{"compound": "PbLa2O4", "space_group": "Cmcm", "method": "r2SCAN", "ΔE_f [eV atom⁻¹]": -2.84}